First-principles data

Compound  Space group  System  Method  Remark  Result
orthorhombic ordered NaGaSe<sub>0.5</sub>Te<sub>1.5</sub>  Fmm2  +1.2% isotropic strain within the (010) plane  GGA-PBEsol  -  electron effective mass 0.24 electron masses
CdHgZn2Te4  Cm  +0.5% biaxial strain in the (001) plane  HSE06@PBE  -  calculated band gap 1.05 eV
Co2Au10InSn3  Cm  no spin  HSE06  doubtful: it relaxed to a cell whose proportions differ from the given one's by over 8%  volume 18.0 Å³ per atom
monoclinic C<sub>18</sub>H<sub>8</sub>Se<sub>4</sub>  P2<sub>1</sub>/c  with the lattice vectors of C<sub>18</sub>H<sub>8</sub>S<sub>4</sub>  HSE06+D3  -  calculated band gap 2.38 eV
Sr2Si3O8  C2/m  -  HSE06  -  volume 11.3 Å³ per atom
orthorhombic Li<sub>2</sub>S<sub>2</sub>SeSn  Cmc2<sub>1</sub>  -  GGA-PBEsol  -  formation energy -0.88 eV per atom
TaW7  Immm  -  EAM (force field)  -  volume 16.1 Å³ per atom
trigonal H<sub>6</sub>MgSr<sub>2</sub>  P-3m1  -  RPA@r2SCAN  doubtful: it includes the strain energy of another functional's geometry  formation energy -0.53 eV per atom
trigonal Ag<sub>2</sub>CdSTe  P3m1  -  BEEF-vdW  -  lowest optical phonon at the zone centre (negative if imaginary) 32.54 cm⁻¹
hexagonal AsC<sub>2</sub>GaV<sub>4</sub>  P-6m2  -  HSE06  -  density of states within about 0.2 eV of the Fermi level 0.377 states/eV per atom; shear modulus (Hill average) 133.8 GPa; Young's modulus (Hill average) 330.5 GPa; elastic constant C11 351.2 GPa; elastic constant C12 94.85 GPa; elastic constant C13 160.4 GPa
orthorhombic Cu<sub>2</sub>PbTe<sub>4</sub>Zn  Aem2  -  GGA-PBEsol  -  formation energy -0.11 eV per atom
tetragonal FeNbRu<sub>2</sub>  P4/mmm  -  SevenNet-0 (machine-learned potential)  -  shear modulus (Hill average) 29.64 GPa; Young's modulus (Hill average) 84.56 GPa; elastic constant C11 205.3 GPa; elastic constant C12 194.7 GPa; elastic constant C13 178.2 GPa; elastic constant C33 211.7 GPa
cubic AlFeMgNb  F-43m  -  PET-OMat-S (machine-learned potential)  -  longitudinal speed of sound in a polycrystal 6.225 km/s; transverse speed of sound in a polycrystal 3.268 km/s; elastic Debye temperature 443.3 K
monoclinic HfPt<sub>2</sub>Se<sub>8</sub>V  P2/m  antiferromagnetic order between adjacent (001) planes  rVV10  -  density of states within about 0.4 eV of the Fermi level 0.439 states/eV per atom; largest spin moment on one atom 1.357 μB; energy relative to the ferromagnetic start -0.23 meV per V atom
Ag2HgSiS2Te2  C2  -  HSE06  -  calculated band gap 1.15 eV
tetragonal BCCr<sub>4</sub>  I422  +0.8% isotropic strain within the (001) plane  MACE-MPA-0 (machine-learned potential)  -  volume 9.0 Å³ per atom